Calculated properties

When half-Heusler MgNiSb (F-43m) is calculated with PBEsol + Boltzmann transport with electron-phonon scattering (remark: the same calculation in r2SCAN missed its lab check on Hall coefficients for a constant mean free path), the ordinary weak-field Hall coefficient at 295 K (negative if electron-like) is 1.81 ×10⁻¹⁰ m³/C and the phonon-limited Hall mobility at 295 K is 23 cm²/(V s).
We ran B2GP-PLYP-D3(BJ)//ωB97X-D3(BJ) on gaseous tBuSH (name: tert-butanethiol) and found that its vertical ionization energy is 8.96 eV and its adiabatic ionization energy is 8.85 eV.
We ran PBEsol + Boltzmann transport with electron-phonon scattering on cubic CaSn3 (Pm-3m, No. 221) (remark: the same calculation in r2SCAN missed its lab check; the lattice has imaginary phonons at 295 K in one or more functionals) and found that its phonon-limited resistivity at 295 K is 17.9 μΩ cm and its electron mean free path at 295 K, as ρλ over the phonon-limited resistivity is 11.0 nm.
We ran r2SCAN meta-GGA on Au interstitial migration in β-Si3N4 (path: the lowest for long-range travel along one line, charge +1) (remark: not checked against measurements) and found that its lowest principal value of the saddle's elastic dipole less the ground state's orientation average (positive if it expands the crystal) is -1.0 eV, its middle principal value of the saddle's elastic dipole less the ground state's orientation average (positive if it expands the crystal) is 0.7 eV and its highest principal value of the saddle's elastic dipole less the ground state's orientation average (positive if it expands the crystal) is 0.7 eV.
We ran CCSD(T)//ωB97X-D3(BJ) on the reaction AuCl(PH3)(g) + e⁻ → Au(PH3)⁻(g) + Cl(g) (remark: not checked against measurements) and found that its thermochemical threshold energy at 0 K is 2.81 eV.
We ran HSE06 + Boltzmann transport with a constant mean free path on orthorhombic LuNiSn4 (Cmmm, No. 65) (r2SCAN structure, axes a < c < b) (remark: the same calculation in r2SCAN missed its lab check; so anisotropic that a polycrystal's value can lie far from the mean) and found that its apparent carrier density from the size of the mean Hall coefficient at 295 K is 4.14 ×10²² cm⁻³ and its Hall mobility at 295 K per nm of mean free path is 0.772 cm²/(V s).
When the reaction GeH3CH3(g) → GeH2CH3* + H* (dissociative adsorption) at the two atoms of one dimer (bare Si and bare Si) on Cl-terminated Si(001)-(2×1) except at the reaction site (2.36 nm² cell) is calculated with r2SCAN+rVV10, the zero-point correction to the activation barrier (from the adsorbed state) is -0.04 eV, the zero-point correction to the transition-state energy (relative to the separated reactants) is 0.00 eV, the zero-point correction to the adsorption energy before reaction is 0.04 eV and the zero-point correction to the reaction energy (from the separated reactants to the product) is 0.06 eV.
We ran scalar-relativistic r2SCAN on a single gas-phase pair of neutral Zr and Lu atoms (lowest electronic state found, the interaction energy over the bare nuclei's repulsion) (remark: not checked against measurements; r2SCAN's free Zr atom has a configuration that isn't the lowest in CCSD(T)) and found that its screening function (1.1 Å apart) is 0.00359, its screening function (1.2 Å apart) is 0.00247, its screening function (1.3 Å apart) is 0.00171, its screening function (1.4 Å apart) is 0.00117, its screening function (1.5 Å apart) is 0.000791 and its screening function (1.6 Å apart) is 0.000520.
When a t-Hf0.5Zr0.5O2 (110) slab in vacuum (P42/nmc, 6 cation layers) (indexed on a 3.6 × 3.6 × 5.2 Å cell, Hf and Zr in alternate planes, 2×1 cell, bare, held to its symmetry) is calculated with HSE06 on r2SCAN+rVV10 geometries (remark: this method missed its lab check; keeps its phase only while its symmetry is held; the k-mesh can miss a band edge), the ionisation energy (from the bulk band edge, mean of both faces) is 8.89 eV.
When a stack of SiO2 on the polar faces of Al0.25Ga0.75N (interface 2, the N face, (000-1), of Al0.25Ga0.75N against SiO2) is calculated with TASK (remark: one small model of the interface; the same calculation in HSE06 missed its lab check), the valence band offset (VBM of Al0.25Ga0.75N less that of amorphous SiO2) is 0.70 eV and the conduction band offset (CBM of amorphous SiO2 less that of Al0.25Ga0.75N) is 4.12 eV.
When Ti on Ga's site at the coherent twin boundary on (111) in GaP (F-43m) (a rotation twin, charge +1, relative to its site in the bulk on the polar fault's lower-energy side) is calculated with HSE06 on r2SCAN geometries (VASP) (remark: not checked against measurements; uncertain by about 0.005 eV from the potential step across the fault), the site energy (1.2 Å from the fault's middle towards the anion face, in hexagonal stacking) is -0.043 eV and the site energy (2.0 Å from the fault's middle towards the cation face, in cubic stacking) is -0.028 eV.
We ran scalar-relativistic r2SCAN on a single gas-phase pair of neutral Cr and Rh atoms (lowest electronic state found, spin-unrestricted) and found that its expectation value of S² (0.6 Å apart) is 3.80, its expectation value of S² (0.7 Å apart) is 3.78, its expectation value of S² (0.8 Å apart) is 3.80, its expectation value of S² (0.9 Å apart) is 3.82, its expectation value of S² (1 Å apart) is 3.79 and its expectation value of S² (1.1 Å apart) is 3.83.
When the gas-phase EI fragmentation Mg(CF3)Cl + e⁻ → [Mg(CF3)]⁺ + Cl + 2e⁻ is calculated with CCSD(T)//ωB97X-D3(BJ) (remark: not checked against measurements), the thermochemical threshold energy at 0 K is 12.30 eV.
When free-standing pristine monolayer 1H-MoS2, at 4% biaxial tension is calculated with HSE06+rVV10 on r2SCAN+rVV10 geometries, the highest filled level relative to the vacuum is -6.21 eV and the lowest empty level relative to the vacuum is -4.96 eV.
We ran r2SCAN with HSE06 band edges + a polaron self-interaction correction on substitutional Na on the Ti site in cubic perovskite SrTiO3 (remark: a charge may not be stable; such peaks were too low in GaN) and found that its emission peak if radiative (electron capture at charge -2) is 1.55 eV.
We ran rev-vdW-DF2 on surface-bound SiF4 on silicon-terminated TaSi2(10-12) (remark: this method missed its lab check) and found that its adsorption energy (negative if bound) is -0.22 eV and its formation energy (against HF(g), SiH4(g) and H2(g)) is -5.38 eV.